According to r²SCAN with HSE06 band edges, F on the O site in ordered Hf0.875Ti0.125O2 [No. 1] (Wyckoff position 1a (0.35, 0.71, 0.39)) (remark: further charges may be stable) has a transition level above valence band (+1/0) of 3.71 eV and a transition level below conduction band (+1/0) of 1.03 eV.

According to DFT-HSE06, Sm on the Ge site in MgGeTe2 [No. 166] (remark: 4f levels left out) has a transition level above valence band (+1/0) of 0.63 eV and a transition level below conduction band (+1/0) of 0.00 eV.

At the r²SCAN with HSE06 band edges level, the P self-interstitial in chalcopyrite cadmium germanium diphosphide shows a transition level above valence band (+1/0) of 0.82 eV, a transition level below conduction band (+1/0) of 0.85 eV, a transition level above valence band (0/-1) of 1.14 eV and a transition level below conduction band (0/-1) of 0.53 eV.

According to DFT-HSE06, Li on the Cd site in ordered CdSn0.5Ge0.5P2 [No. 82] (2c site (0, 0.5, 0.25)) has a transition level above valence band (0/-1) of 0.03 eV and a transition level below conduction band (0/-1) of 1.37 eV.

At the DD-RSH-CAM level, O on the As site in trimagnesium diarsenide (Mg3As2) [No. 206] (Wyckoff position 24d at (0.27, 0, 0.25)) shows a transition level above valence band (+1/0) of 1.69 eV, a transition level below conduction band (+1/0) of 0.63 eV, a transition level above valence band (0/-1) of 1.85 eV and a transition level below conduction band (0/-1) of 0.47 eV.

According to PBE0, H at an interstitial site next to a N antisite on the B site in hexagonal boron nitride (remark: the host may rearrange around N_B–H_i(-1)) has a transition level above valence band (0/-1) of 4.24 eV and a transition level above valence band (-1/-2) of 4.96 eV.

According to DFT-HSE06, H at an interstitial site next to a Sb vacancy defect in gallium(III) antimonide (GaSb) (remark: v_Sb–H_i can rearrange into a lower defect) has a transition level above valence band (+2/0) of 0.24 eV and a transition level below conduction band (+2/0) of 0.52 eV.

According to DFT-HSE06, Gd on the Mo site in ordered MoSe0.5S1.5 [No. 156] (Wyckoff position 1a (0, 0, 0)) (remark: further charges may be stable; 4f levels left out) has a transition level above valence band (0/-1) of 0.09 eV and a transition level below conduction band (0/-1) of 1.08 eV.

At the DD-RSH-CAM level, N on the S site in ordered AgGaSe0.5S1.5 [No. 5] (crystallographic site 2b, atomic coordinates (0, 0.27, 0.5)) shows a transition level above valence band (0/-1) of 0.77 eV and a transition level below conduction band (0/-1) of 1.77 eV.

According to r²SCAN with HSE06 band edges, a Cd antisite on the S site in ordered Mg0.8Cd0.2S [No. 119] (crystallographic site 4f, (x, y, z) = (0, 0.5, 0.05)) has a transition level above valence band (0/-1) of 3.58 eV and a transition level below conduction band (0/-1) of 0.16 eV.

According to PBE0, N on O's site next to N on O's site in monoclinic ZrO2 [P21/c] (remark: N_O–N_O(+6) may not be converged) has a transition level above valence band (+6/+4) of 1.02 eV.

At the DFT-r2SCAN level, O at an interstitial site next to Mg on the Si site in β-trisilicon tetranitride [No. 176] (remark: Mg_Si–O_i can rearrange into a lower defect) shows a transition level above valence band (-1/-2) of 1.16 eV.

According to DFT-HSE06, N at an interstitial site next to Ta on the Hf site in monoclinic hafnium dioxide [No. 14] (remark: Ta_Hf–N_i can rearrange into a lower defect) has a transition level above valence band (+4/+3) of 1.16 eV, a transition level below conduction band (+4/+3) of 4.53 eV, a transition level above valence band (+3/+2) of 1.80 eV, a transition level below conduction band (+3/+2) of 3.89 eV, a transition level above valence band (+2/0) of 2.18 eV and a transition level below conduction band (+2/0) of 3.51 eV.

According to DFT-HSE06, Mg on the Ga site in monocalcium gallate (CaGa2O4) [No. 33] (Wyckoff position 4a (0.15, 0.24, 0.35)) has a transition level above valence band (+2/0) of 0.87 eV, a transition level below conduction band (+2/0) of 4.00 eV, a transition level above valence band (0/-1) of 1.26 eV and a transition level below conduction band (0/-1) of 3.60 eV.

According to DFT-HSE06, a Ba vacancy defect in BaSr2MgSi2O8 [No. 164] (remark: further charges may be stable) has a transition level above valence band (-1/-2) of 0.99 eV and a transition level below conduction band (-1/-2) of 5.67 eV.

At the r²SCAN+rVV10 with HSE06 band edges level, Sr on the Ag site in AgIn5Se8 [No. 111] shows a transition level above valence band (+1/0) of 1.17 eV and a transition level below conduction band (+1/0) of 0.02 eV.

According to DD-RSH-CAM, N on S's site in Cu2B2SeS3 [C2] (site 2b at 0 0.72 0.5) has a transition level above valence band (0/-1) of 0.61 eV and a transition level below conduction band (0/-1) of 2.28 eV.

At the r²SCAN+rVV10 with HSE06 band edges level, Cl on the O site in arsenic dioxide (AsO2) [No. 62] (4c site (0.25, 0.25, 0.06)) shows a transition level above valence band (+1/-1) of 3.09 eV and a transition level below conduction band (+1/-1) of 2.44 eV.

At the r²SCAN with HSE06 band edges level, Ba vacancy in Ba4AgAuO6 [Cmcm] (site 8e at 0.35 0 0) (remark: further charges may be stable) shows a transition level above valence band (-1/-2) of 0.64 eV and a transition level below conduction band (-1/-2) of 2.42 eV.

According to DD-RSH-CAM, a Se vacancy defect in YCuOSe [No. 129] has a transition level above valence band (-1/-2) of 2.71 eV and a transition level below conduction band (-1/-2) of 0.30 eV.

According to DFT-HSE06, a Nd vacancy defect in neodymium hydroxide sulfate (Nd(SO4)(OH)) [No. 14] (remark: 4f levels left out) has a transition level above valence band (0/-1) of 2.02 eV, a transition level below conduction band (0/-1) of 5.37 eV, a transition level above valence band (-1/-3) of 2.77 eV and a transition level below conduction band (-1/-3) of 4.61 eV.

According to r²SCAN with HSE06 band edges, a Si vacancy defect in diopside (calcium magnesium disilicate) [No. 15] has a transition level above valence band (-1/-2) of 3.93 eV, a transition level below conduction band (-1/-2) of 3.08 eV, a transition level above valence band (-2/-3) of 3.98 eV, a transition level below conduction band (-2/-3) of 3.03 eV, a transition level above valence band (-3/-4) of 4.59 eV and a transition level below conduction band (-3/-4) of 2.42 eV.

At the DFT-HSE06 level, O vacancy in perovskite YGaO3 [Pnma] (site 8d at 0.2 0.55 0.7) shows a transition level above valence band (+2/+1) of 3.50 eV, a transition level below conduction band (+2/+1) of 2.32 eV, a transition level above valence band (+1/0) of 3.64 eV, a transition level below conduction band (+1/0) of 2.17 eV, a transition level above valence band (0/-2) of 5.35 eV and a transition level below conduction band (0/-2) of 0.47 eV.

At the DFT-HSE06 level, Sm on the Sr site in Sr3Ta6Si4O26 [No. 189] (remark: 4f levels left out) shows a transition level above valence band (+1/0) of 4.71 eV and a transition level below conduction band (+1/0) of 0.00 eV.

According to DFT-HSE06, Ti on the C site in Si2(CN2)N2 [No. 41] (remark: further charges may be stable) has a transition level above valence band (+1/0) of 1.52 eV, a transition level below conduction band (+1/0) of 4.27 eV, a transition level above valence band (0/-2) of 4.30 eV, a transition level below conduction band (0/-2) of 1.49 eV, a transition level above valence band (-2/-3) of 5.18 eV and a transition level below conduction band (-2/-3) of 0.61 eV.

At the r²SCAN+rVV10 with HSE06 band edges level, Ni on the Pt site in PtOF2 [No. 29] (remark: further charges may be stable) shows a transition level above valence band (0/-1) of 1.08 eV, a transition level below conduction band (0/-1) of 1.34 eV, a transition level above valence band (-1/-2) of 2.21 eV and a transition level below conduction band (-1/-2) of 0.20 eV.

According to r²SCAN with HSE06 band edges, Eu on the Zr site in ordered Zr0.75Ti0.25O2 [No. 121] (Wyckoff position 2a (0, 0, 0)) has a transition level above valence band (0/-1) of 0.12 eV, a transition level below conduction band (0/-1) of 5.01 eV, a transition level above valence band (-1/-2) of 3.65 eV and a transition level below conduction band (-1/-2) of 1.47 eV.

At the r²SCAN with HSE06 band edges level, In on the Sn site in tin(II) tetraborate (SnB4O7) [No. 31] shows a transition level above valence band (+1/0) of 1.43 eV, a transition level below conduction band (+1/0) of 3.36 eV, a transition level above valence band (0/-1) of 2.25 eV and a transition level below conduction band (0/-1) of 2.54 eV.

According to DFT-HSE06, Mg vacancy in chalcopyrite MgSiP2 [I-42d] has a transition level above valence band (+4/+3) of 0.33 eV, a transition level below conduction band (+4/+3) of 1.68 eV, a transition level above valence band (+3/+2) of 0.40 eV, a transition level below conduction band (+3/+2) of 1.60 eV, a transition level above valence band (-1/-2) of 1.02 eV and a transition level below conduction band (-1/-2) of 0.98 eV.

According to DFT-HSE06, a Te antisite on the Ga site in chalcopyrite silver gallium ditelluride has a transition level above valence band (+1/0) of 0.55 eV, a transition level below conduction band (+1/0) of 0.73 eV, a transition level above valence band (0/-1) of 0.65 eV and a transition level below conduction band (0/-1) of 0.63 eV.

According to DD-RSH-CAM, an O vacancy defect in ordered Ba0.8Sr0.2SnO3 [No. 166] (9e (0.5, 0, 0)) (remark: further charges may be stable; The perfect crystal gains by a distortion that a defect or a carrier set off in another calculation, so it is probably unstable at 0 K, and these numbers are for the undistorted form) has a transition level above valence band (+2/+1) of 3.41 eV, a transition level below conduction band (+2/+1) of 0.46 eV, a transition level above valence band (+1/0) of 3.52 eV and a transition level below conduction band (+1/0) of 0.35 eV.

According to DFT-HSE06, Ge on the Y site next to F on the O site in cubic yttrium(III) oxide [No. 206] has a transition level above valence band (+2/0) of 3.28 eV, a transition level below conduction band (+2/0) of 2.38 eV, a transition level above valence band (0/-1) of 4.71 eV, a transition level below conduction band (0/-1) of 0.94 eV, a transition level above valence band (-1/-2) of 5.01 eV and a transition level below conduction band (-1/-2) of 0.65 eV.